Calculated properties

| formula | space group | system | functional | remark | result |
|---|---|---|---|---|---|
| Ta2NbW6Al3 | Immm | - | vdW-DF2 | - | mean density of states in a window of roughly ±0.4 eV centred on EF 0.901 states/eV per atom |
| Heusler FeCo₂Ge | - | Cr-on-Fe substitution, 1/8 substitution | DFT (r2SCAN) | - | mean density of states in a window of roughly ±0.4 eV centred on EF 0.210 states/eV per atom; spin polarization ratio near the Fermi energy 64.66 %; total spin moment per cell 46 Bohr magnetons; maximum site-projected spin moment 3.111 Bohr magnetons |
| InGaAl₂S₄Se₂ | No. 8 | - | MS1 | - | calculated Eg 1.89 eV |
| VTa2NbC4 | R3m | (11-20) surface, 7.7 Å film | HISS | - | mean density of states in a window of roughly ±0.2 eV centred on EF 0.222 states/eV per atom |
| SrYGa4 | I-4m2 | (100) surface, 4.2 Å film | DFT (PBEsol) | - | workfunction 3.42 eV |
| Ba3SiO5 | I4/mcm | Ti substituting for Ba (8-fold site), 1 in 12 | BEEF-vdW | - | substitution energy 2.75 eV |
| CoPdNi₃ (010) | No. 8 | 7.6 Å slab | DFT (r2SCAN) | - | workfunction 4.30 eV |
| Ba₂Ca₂Sn₂As₃P | No. 8 | - | MACE-MPA-0 (machine-learned potential) | - | bulk modulus 35 GPa |
| NiCuF₆ (112̄0) | No. 148 | 12.2 Å slab | vdW-DF-cx | doubtful | workfunction 8.79 eV |
| PtPbAsO6 | P312 | neutral H interstitial, 27-atom cell, from the pure elements | optB88-vdW | doubtful: it includes the strain energy of another functional's geometry | formation energy E_f -1.12 eV |
| BaAg₂Zn₂ | No. 69 | - | MS1 | - | mean density of states in a window of roughly ±0.4 eV centred on EF 0.460 states/eV per atom |
| YGaAl₆N₈ | No. 111 | neutral Al-site vacancy (site 2 of 3), periodic cell with 32 atoms | DFT (r2SCAN) | - | total spin moment per cell 3 Bohr magnetons; maximum site-projected spin moment 0.525 Bohr magnetons |